First-principles data

HSE06 ΔSCF on r2SCAN geometries predicts that an In atom (neighbours O at 2.18, 2.18, 2.19, 2.19 and 2.20 Å; H at 1.89 Å; nearest metal Ga at 2.97 Å; 1.89 Å from the defect) at an O vacancy holding two H (charge 0; as two H on metals; the missing O was bonded to 3 In; nearest metals In at 1.9 Å, In at 2.2 Å, In at 2.3 Å, Zn at 2.9 Å and Zn at 3.2 Å) in amorphous In-Ga-Zn oxide (In:Ga:Zn = 4:2:3) (remark: not checked against measurements; a learned potential made the glass) has an EB(In 3d) − ⟨EB(In 3d, defect-free film)⟩ of -0.11 eV.
HSE06 ΔSCF on r2SCAN geometries predicts that an In atom (with a share of the trapped electrons; neighbours O at 2.21, 2.22, 2.24, 2.40 and 2.46 Å; nearest metal Zn at 3.02 Å; 2.93 Å from the defect) at interstitial H (charge -1; as a hydroxyl; nearest metals In at 2.6 Å, Zn at 2.6 Å, In at 2.6 Å, Zn at 2.7 Å and In at 2.9 Å) in indium zinc oxide (amorphous, 1 In per 1 Zn) (remark: not checked against measurements; a learned potential made the glass; it may ionize in a larger cell; metals trap two of the electrons, and in HSE06 such forms are almost never as stable as charge +1; without the cell's charged background, about 0.2 eV higher per unit of positive charge) has an EB(In 3d) − ⟨EB(In 3d, defect-free film)⟩ of -0.31 eV.
r2SCAN ΔSCF gives an In atom (with a share of the trapped electrons; neighbours O at 2.08, 2.12, 2.27 and 2.29 Å; nearest metal In at 3.04 Å; 1.71 Å from the defect) at an O vacancy (charge 0; the missing O was bonded to 3 In; nearest metals In at 1.7 Å, In at 2.0 Å, In at 2.1 Å, In at 3.7 Å and In at 3.7 Å) in indium gallium oxide (amorphous, 3 In per 1 Ga) (remark: not checked against measurements; a learned potential made the glass; the structure isn't a minimum in HSE06; it may ionize in a larger cell) an EB(In 3d) − ⟨EB(In 3d, defect-free film)⟩ of -0.47 eV.
r2SCAN ΔSCF predicts that an In atom (with a share of the trapped electrons; neighbours O at 2.09, 2.18, 2.19 and 2.19 Å; nearest metal In at 2.86 Å; 2.59 Å from the defect) at interstitial H (charge -1; as a hydroxyl; nearest metals In at 2.6 Å, Zn at 2.6 Å, Ga at 3.0 Å, Ga at 3.0 Å and Ga at 3.1 Å) in InGaZnO4 (amorphous, low density, 5.24 g/cm³) (remark: not checked against measurements; a learned potential made the glass; metals trap two of the electrons, and in HSE06 such forms are almost never as stable as charge +1; without the cell's charged background, about 0.2 eV higher per unit of positive charge) has an EB(In 3d) − ⟨EB(In 3d, defect-free film)⟩ of -0.37 eV.
HSE06 ΔSCF on r2SCAN geometries predicts that an In atom (neighbours O at 2.09, 2.10, 2.16, 2.18 and 2.25 Å; nearest metal In at 3.09 Å; 2.19 Å from the defect) at an O vacancy (charge +2; the missing O was bonded to 2 In and 1 Ga; nearest metals In at 2.2 Å, Ga at 2.9 Å, Zn at 3.2 Å, In at 3.4 Å and Ga at 3.8 Å) in non-crystalline In–Ga–Zn oxide with [In]:[Ga]:[Zn] = 2:1:1 (remark: not checked against measurements; a learned potential made the glass; without the cell's charged background, about 0.2 eV higher per unit of positive charge) has an EB(In 3d) − ⟨EB(In 3d, defect-free film)⟩ of 0.53 eV.
HSE06 ΔSCF on r2SCAN geometries predicts that an In atom (with a share of the trapped electrons; neighbours O at 2.02, 2.11, 2.12 and 2.19 Å; nearest metal Zn at 2.96 Å; 2.21 Å from the defect) at an O vacancy holding one H (charge -1; as H on metal; the missing O was bonded to 3 In and 1 Ga; nearest metals Ga at 1.6 Å, In at 2.2 Å, In at 2.4 Å, In at 2.5 Å and Ga at 3.4 Å) in non-crystalline In–Ga–Zn oxide with [In]:[Ga]:[Zn] = 2:1:2 (remark: not checked against measurements; a learned potential made the glass; the structure isn't a minimum in HSE06; it may ionize in a larger cell; metals trap two of the electrons, and in HSE06 such forms are almost never as stable as charge +1; without the cell's charged background, about 0.2 eV higher per unit of positive charge) has an EB(In 3d) − ⟨EB(In 3d, defect-free film)⟩ of -0.23 eV.
LAK ΔSCF on r2SCAN geometries predicts that an In atom (neighbours O at 2.12, 2.12, 2.14, 2.14 and 2.16 Å; nearest metal Zn at 3.07 Å; 2.2 Å from the defect) at an O vacancy (charge +2; the missing O was bonded to 2 In and 1 Ga; nearest metals In at 2.2 Å, Ga at 2.3 Å, In at 2.6 Å, In at 3.0 Å and Ga at 3.4 Å) in non-crystalline In–Ga–Zn oxide with [In]:[Ga]:[Zn] = 3:2:1 (remark: not checked against measurements; a learned potential made the glass; without the cell's charged background, about 0.2 eV higher per unit of positive charge) has an EB(In 3d) − ⟨EB(In 3d, defect-free film)⟩ of 0.36 eV.
r2SCAN ΔSCF predicts that an In atom (with a share of the trapped electrons; neighbours O at 2.12, 2.16, 2.21, 2.35 and 2.63 Å; nearest metal In at 3.11 Å; 2.0 Å from the defect) at an O vacancy (charge 0; the missing O was bonded to 4 In; nearest metals In at 2.0 Å, In at 2.0 Å, In at 2.4 Å, In at 2.7 Å and In at 4.0 Å) in amorphous In2O3 (remark: not checked against measurements; a learned potential made the glass; it may ionize in a larger cell) has an EB(In 3d) − ⟨EB(In 3d, defect-free film)⟩ of -0.36 eV.
LAK ΔSCF on r2SCAN geometries gives an In atom (neighbours O at 2.10, 2.13, 2.15, 2.17 and 2.44 Å; nearest metal Zn at 2.90 Å; 2.28 Å from the defect) at an O vacancy (charge +2; the missing O was bonded to 4 In; nearest metals In at 2.3 Å, In at 2.4 Å, In at 2.5 Å, In at 2.6 Å and In at 3.6 Å) in non-crystalline In–Ga–Zn oxide with [In]:[Ga]:[Zn] = 3:1:1 (remark: not checked against measurements; a learned potential made the glass; without the cell's charged background, about 0.2 eV higher per unit of positive charge) an EB(In 3d) − ⟨EB(In 3d, defect-free film)⟩ of 0.80 eV.
HSE06 ΔSCF on r2SCAN geometries predicts that the metal atom (of those within 4 Å) whose 1s level changes most at an O vacancy (charge +2) in indium gallium oxide (amorphous, 1 In per 1 Ga) (remark: not checked against measurements; a learned potential made the glass; without the cell's charged background, about 0.2 eV higher per unit of positive charge; some sites include a lasting rearrangement of the glass) has an avg. ΔBE(In 3d) (4 sites bonded to 5 O, vs. mean In BE of the defect-free film) of 0.35 eV and an avg. ΔBE(In 3d) (4 sites bonded to 6 O, vs. mean In BE of the defect-free film) of -0.19 eV.
HSE06 ΔSCF on r2SCAN geometries predicts that an In atom (neighbours O at 2.07, 2.11, 2.16 and 2.21 Å; H at 1.80 Å; nearest metal Ga at 3.03 Å; 1.6 Å from the defect) at an O vacancy holding two H (charge +2; as one H on metal and a hydroxyl; the missing O was bonded to 2 In, 1 Ga and 1 Zn; nearest metals In at 1.6 Å, Ga at 2.4 Å, In at 2.5 Å, Zn at 2.8 Å and In at 3.7 Å) in non-crystalline In–Ga–Zn oxide with [In]:[Ga]:[Zn] = 4:1:1 (remark: not checked against measurements; a learned potential made the glass; without the cell's charged background, about 0.2 eV higher per unit of positive charge) has an EB(In 3d) − ⟨EB(In 3d, defect-free film)⟩ of 0.07 eV.
LAK ΔSCF on r2SCAN geometries predicts that an In atom (with a share of the trapped electrons; neighbours O at 2.11, 2.15, 2.42 and 2.63 Å; nearest metal Zn at 2.56 Å; 1.63 Å from the defect) at an O vacancy (charge 0; the missing O was bonded to 1 In and 3 Zn; nearest metals In at 1.6 Å, Zn at 1.8 Å, Zn at 2.3 Å, Zn at 2.4 Å and Ga at 3.6 Å) in non-crystalline In–Ga–Zn oxide with [In]:[Ga]:[Zn] = 1:1:2 (remark: not checked against measurements; a learned potential made the glass) has an EB(In 3d) − ⟨EB(In 3d, defect-free film)⟩ of -0.10 eV.
LAK ΔSCF on r2SCAN geometries predicts that an In atom (neighbours O at 2.10, 2.13, 2.21, 2.23, 2.24 and 2.27 Å; nearest metal In at 3.19 Å) in amorphous In-Ga-Zn oxide (In:Ga:Zn = 10:1:1) (defect-free, quenched sample 4) (remark: not checked against measurements; a learned potential made the glass) has an EB(In 3d) − ⟨EB(In 3d, defect-free film)⟩ of -0.11 eV.
LAK ΔSCF on r2SCAN geometries predicts that an In atom (with a share of the trapped electrons; neighbours O at 2.18, 2.19, 2.23 and 2.34 Å; nearest metal Ga at 2.60 Å; 2.74 Å from the defect) at interstitial H (charge -1; as a hydroxyl; nearest metals Ga at 2.4 Å, Ga at 2.4 Å, Ga at 2.5 Å, In at 2.7 Å and In at 2.9 Å) in amorphous In-Ga-Zn oxide (In:Ga:Zn = 1:4:1) (remark: not checked against measurements; a learned potential made the glass; metals trap two of the electrons, and in HSE06 such forms are almost never as stable as charge +1; includes a lasting rearrangement of the glass; without the cell's charged background, about 0.2 eV higher per unit of positive charge) has an EB(In 3d) − ⟨EB(In 3d, defect-free film)⟩ of -0.02 eV.
r2SCAN ΔSCF predicts that an In atom (neighbours O at 2.10, 2.12, 2.13, 2.13 and 2.17 Å; nearest metal Zn at 2.94 Å; 2.32 Å from the defect) at an O vacancy (charge +2; the missing O was bonded to 2 In, 1 Ga and 1 Zn; nearest metals In at 2.3 Å, In at 2.3 Å, Zn at 2.5 Å, Ga at 2.9 Å and In at 3.3 Å) in non-crystalline In–Ga–Zn oxide with [In]:[Ga]:[Zn] = 5:1:3 (remark: not checked against measurements; a learned potential made the glass; the structure isn't a minimum in HSE06; includes a lasting rearrangement of the glass; without the cell's charged background, about 0.2 eV higher per unit of positive charge) has an EB(In 3d) − ⟨EB(In 3d, defect-free film)⟩ of 0.30 eV.
r2SCAN ΔSCF on HSE06 geometries predicts that an In atom (bonded to 4 O at 1.95 to 2.19 Å; 3.0 Å from the defect's centre; 0.4 Å into the amorphous SiO2 from the interface) at an O vacancy with added F (charge +1; 1.3 Å into the amorphous InGaZnO4 from the interface) in a stack of amorphous SiO2 on an amorphous InGaZnO4 substrate (remark: atoms' shifts narrowly missed their lab check; one small model of the interface; includes a wider rearrangement of the stack) has an In 3d chemical shift relative to the same atom in the absence of the defect of 0.88 eV.
LAK ΔSCF on r2SCAN geometries gives an In atom (neighbours O at 2.16, 2.18, 2.21, 2.26, 2.35 and 2.39 Å; nearest metal Ga at 3.12 Å; 2.72 Å from the defect) at interstitial H (charge +1; as a hydroxyl; nearest metals Zn at 2.5 Å, Zn at 2.5 Å, In at 2.6 Å, Zn at 2.7 Å and In at 2.7 Å) in non-crystalline In–Ga–Zn oxide with [In]:[Ga]:[Zn] = 1:1:4 (remark: not checked against measurements; a learned potential made the glass; includes a lasting rearrangement of the glass; without the cell's charged background, about 0.2 eV higher per unit of positive charge) an EB(In 3d) − ⟨EB(In 3d, defect-free film)⟩ of 0.73 eV.
LAK ΔSCF on r2SCAN geometries gives an In atom (with a share of the trapped electrons; neighbours O at 2.13, 2.17, 2.29 and 2.42 Å; nearest metal Zn at 2.65 Å; 2.53 Å from the defect) at interstitial H (charge -1; as a hydroxyl; nearest metals In at 2.5 Å, Zn at 2.6 Å, In at 2.7 Å, In at 2.9 Å and In at 2.9 Å) in indium zinc oxide (amorphous, 2 In per 1 Zn) (remark: not checked against measurements; a learned potential made the glass; it may ionize in a larger cell; metals trap two of the electrons, and in HSE06 such forms are almost never as stable as charge +1; includes a lasting rearrangement of the glass; without the cell's charged background, about 0.2 eV higher per unit of positive charge) an EB(In 3d) − ⟨EB(In 3d, defect-free film)⟩ of -0.30 eV.
r2SCAN ΔSCF gives the metal atom (of those within 4 Å) whose 1s level changes most at an O vacancy (charge +2) in non-crystalline In–Ga–Zn oxide with [In]:[Ga]:[Zn] = 3:1:2 (remark: not checked against measurements; a learned potential made the glass; without the cell's charged background, about 0.2 eV higher per unit of positive charge; some sites include a lasting rearrangement of the glass) an In 3d BE shift vs. the defect-free film's In mean (average of 12 In sites) of 0.49 eV, a ΔEB(In 3d) relative to the In average in the defect-free film (minimum of 12 In sites) of -0.03 eV, an In 3d chemical shift with respect to the average In 3d binding energy in the defect-free film, highest of 12 sites where that atom is indium of 0.84 eV, an avg. ΔBE(In 3d) (4 sites bonded to 4 O, vs. mean In BE of the defect-free film) of 0.65 eV, an avg. ΔBE(In 3d) (8 sites bonded to 5 O, vs. mean In BE of the defect-free film) of 0.40 eV and a Zn 2p BE shift vs. the defect-free film's Zn mean (average of 9 Zn sites) of 0.60 eV.
r2SCAN ΔSCF predicts that an In atom (neighbours O at 2.14, 2.27, 2.28, 2.33 and 2.33 Å; H at 1.79 and 2.40 Å; nearest metal Ga at 3.05 Å; 1.79 Å from the defect) at an O vacancy holding two H (charge 0; as two H on metals; the missing O was bonded to 1 In, 2 Ga and 1 Zn; nearest metals Zn at 1.9 Å, Ga at 2.0 Å, In at 2.2 Å, Ga at 3.0 Å and Ga at 3.2 Å) in non-crystalline In–Ga–Zn oxide with [In]:[Ga]:[Zn] = 1:2:1 (remark: not checked against measurements; a learned potential made the glass; includes a lasting rearrangement of the glass) has an EB(In 3d) − ⟨EB(In 3d, defect-free film)⟩ of -0.15 eV.